Simulation summary

At the r²SCAN+U shifted to the HSE06 gap level, monoclinic HfMnCa₂O₆ in P2₁/c, No. 14 shows a refractive index extrapolated to infinite wavelength of 2.19, an ε∞ of 4.77, a refractive index at 589 nm of 2.27, a double refraction at long wavelengths of 0.011, a double refraction for 589 nm light of 0.015 and an Abbe number of 17. At the DFT-r2SCAN level, Y3Mg3RhCuAl in P-6 shows a lightness in the CIE L*a*b* color space of 82, a CIELAB red-green coordinate a* of 0.00, a CIELAB b* of 4 and a chroma C* of 4. According to r²SCAN+rVV10, C12H14Br2SiZr in C2/c has an energy separation between the two highest valence bands of 0.01 eV. According to r²SCAN+U+rVV10, orthorhombic CrCs₂Br₂Cl₂ in Cmce, No. 64 has a b-axis hole effective mass of 1.4 m₀, a c-axis hole mass mh,c of 1.4 m₀ and an effective hole mass parallel to a of 37 m₀. At the DFT-r2SCAN level, orthorhombic AlZnAg₄ in Cmmm, No. 65 shows an ε2^inter(0.5 eV) of 57, an ε2^inter(0.75 eV) of 28, an ε2^inter(1 eV) of 20, an ε2^inter(1.25 eV) of 12, an ε2^inter(1.5 eV) of 6.0 and an ε2^inter(2 eV) of 4.4. At the DFT-r2SCAN level, Zr2Ni3RhSi4 in P-4m2 shows an unscreened plasma frequency of 2.99 eV, an RMS Fermi velocity of 4.32 ×10⁵ m/s, a ρ0 × λ of 25.7 ×10⁻¹⁶ Ω m², a lowest plasma frequency ωp of 2.54 eV, a maximum plasma energy ħω_p of 3.19 eV and an electrical resistivity times electron mean free path (ρ·λ) for transport along the best axis of 22.9 ×10⁻¹⁶ Ω m². At the r²SCAN+rVV10 level, rhombohedral ZnRhSrBa in R3m, No. 160 shows an average QTAIM charge of Ba of 0.91 e, an average QTAIM charge of Sr of 0.85 e, an average QTAIM charge of Rh of -1.45 e and an average QTAIM charge of Zn of -0.31 e. According to r²SCAN+rVV10, C4H9N in P21/c has a computed Eg^dir of 4.49 eV. According to DFT-r2SCAN, orthorhombic ZrScGe₄ in Amm2, No. 38 has a Sc 3d orbital occupancy per atom of 2.0, a Sc 3d-band center vs. EF (occupied states) of -2.07 eV, a Zr 4d orbital occupancy per atom of 3.2, a Zr 4d-band center vs. EF (occupied states) of -2.46 eV, a Ge 4s orbital occupancy per atom of 1.4 and a Ge 4s-band center vs. EF (occupied states) of -8.58 eV. At the DFT-r2SCAN level, monoclinic Rh₂Y₂Ge in C2/c, No. 15 shows an abs. cross section per particle volume (small sphere in water, 400–700 nm) of 16 μm²/μm³ and an abs. cross section per particle volume (small sphere in water, 700–1350 nm) of 5.1 μm²/μm³. According to r²SCAN+rVV10, CrGeOS in Imm2 has a bulk resistivity times mean free path along the axis where the product is largest of 107 ×10⁻¹⁶ Ω m². At the DFT-r2SCAN level, orthorhombic In₃Y₂Si in Pmm2, No. 25 shows a lightness in the CIE L*a*b* color space of 81, a CIELAB red-green coordinate a* of 0.00, a CIELAB b* of 2 and a chroma C* of 2.